DFT results

Task: estimate the rev-vdW-DF2 result for SiH3SiH2SiH2 adsorbed on the F-precovered (14.5 nm⁻²), Si-terminated (112) surface of tetragonal MoSi2 (simulation cell of 1.24 nm² in the surface plane) (remark: the surface itself rearranges; the layer rearranges into a higher form than its reference, and a lower one may exist; the layer has a lower arrangement that the search missed; may include a further rebuilding of the surface).
Answer: shortest silicon-silicon bond from adsorbate to surface 2.41 angstrom, maximum Si-H bond length within the adsorbate 1.50 angstrom and longest silicon-silicon bond length in the adsorbate 2.35 angstrom

Q: What does rev-vdW-DF2 give for SiHI2 adsorbed on Si-terminated TaSi2(10-12) precovered with 15.7 F per nm² (1.53 nm² cell) (remark: the surface itself rearranges; the layer rearranges into a lower form than its reference; the layer has a lower arrangement that the search missed; the search may have missed a lower arrangement of the layer; may include a further rebuilding of the surface)?
A: The shortest silicon-silicon bond from adsorbate to surface is 2.45 angstrom, the maximum I-Si bond length within the adsorbate is 2.45 angstrom and the Si-H bond length of the adsorbed species is 1.48 angstrom.

Q: What does rev-vdW-DF2 give for SiH3 adsorbed on Si-terminated tetragonal WSi2(112) precovered with 4.0 N(CH3)2 per nm² (1.24 nm² cell)?
A: The shortest silicon-silicon bond from adsorbate to surface is 2.37 angstrom and the maximum Si-H bond length within the adsorbate is 1.50 angstrom.